First-principles data

According to optB88-vdW, C10H6Cl2N2S2 [P-1, #2] has a mean electron mass of 0.94 electron masses. According to rev-vdW-DF2, As2NaSn2 [R-3m, #166] has a density of states within about 0.2 eV of the Fermi level of 0.335 states/eV per atom. At the BEEF-vdW level, C6Ta5V [C2/m, #12] (remark: doubtful: it includes the strain energy of another functional's geometry) shows an energy of formation of -0.59 eV per atom. According to DFT (LDA), Co3Hf2NiSi4 [P-4m2, #115] (remark: without LO-TO splitting) has a top optical phonon of 536 cm⁻¹. At the GW (G0W0@r2SCAN) level, As2OPb4 [I4mm, #107] (with the lattice vectors of Ba4As2O) shows a calculated band gap of 0.34 eV. According to DFT-r2SCAN, Fe8Si [I4/mmm, #139] (moments aligned ferromagnetically) (remark: doubtful: it relaxed to a cell whose proportions differ from the given one's by over 8%) has an energy of formation of -0.04 eV per atom. At the BLYP level, Au2PbSe4Si [I222, #23] shows a hole mass (harmonic mean over directions) of 0.818 m_e. According to HSEsol, GeHfO6Zr [P3m1, #156] has a calculated band gap of 3.64 eV.